Computed values

[r2SCAN meta-GGA] BiScSbO6 [P-31c]: computed band gap including spin-orbit coupling = 0.00 eV
[r2SCAN meta-GGA] SrIrAs [I41md]: computed band gap including spin-orbit coupling = 0.00 eV
[r2SCAN meta-GGA] Ti2MoIr [P4/mmm]: computed band gap including spin-orbit coupling = 0.00 eV
[HSE06 hybrid DFT] K4TlLa3S8 [R-3m]: computed band gap including spin-orbit coupling = 1.21 eV
[r2SCAN+rVV10] Ta2PtSe4S2 [C2/m]: computed band gap including spin-orbit coupling = 0.00 eV
[HSE06 hybrid DFT] K4Pa3NbO12 [Im-3m]: computed band gap including spin-orbit coupling = 4.53 eV
[r2SCAN meta-GGA] Y2Pt5Ga4 [Fmmm]: computed band gap including spin-orbit coupling = 0.00 eV
[r2SCAN meta-GGA] CeUCu2As2O2 [P4mm]: computed band gap including spin-orbit coupling = 0.00 eV
[r2SCAN meta-GGA] HfNiIrPt [Pmmm]: computed band gap including spin-orbit coupling = 0.00 eV
[r2SCAN meta-GGA] PdPtSn [P21/m]: computed band gap including spin-orbit coupling = 0.00 eV
[r2SCAN+rVV10] Y3Sb2Se [P-3m1]: computed band gap including spin-orbit coupling = 0.00 eV
[r2SCAN meta-GGA] Ba2Zn3Ga4Sn [P-4m2]: computed band gap including spin-orbit coupling = 0.00 eV
[r2SCAN meta-GGA] LaTaSi3 [P63/mmc]: computed band gap including spin-orbit coupling = 0.00 eV
[r2SCAN meta-GGA] PdPt5As [P4/mmm]: computed band gap including spin-orbit coupling = 0.00 eV
[HSE06 hybrid DFT] Zr3Te4S2 [P3m1]: computed band gap including spin-orbit coupling = 0.00 eV
[r2SCAN meta-GGA] ScMg2Pt9 [P4/mmm]: computed band gap including spin-orbit coupling = 0.00 eV
[r2SCAN+rVV10] BaYbCdSbP [Cmc21]: computed band gap including spin-orbit coupling = 0.00 eV
[r2SCAN meta-GGA] Hf6ZnSn2 [P-62m]: computed band gap including spin-orbit coupling = 0.00 eV
[r2SCAN meta-GGA] Sr2Pd3SnGe4 [P-4m2]: computed band gap including spin-orbit coupling = 0.00 eV
[r2SCAN meta-GGA] Cu6GaSn [P-6m2]: computed band gap including spin-orbit coupling = 0.00 eV
[r2SCAN meta-GGA] Ti3IrAl2N [Fd-3m]: computed band gap including spin-orbit coupling = 0.00 eV
[r2SCAN meta-GGA] CaAg2Sb2 [Cmcm]: computed band gap including spin-orbit coupling = 0.00 eV
[r2SCAN+rVV10] Cs4Ac3BiS8 [R-3m]: computed band gap including spin-orbit coupling = 2.44 eV
[HSE06 hybrid DFT] Pb8Zr5Ti3O24 [Pm]: computed band gap including spin-orbit coupling = 3.35 eV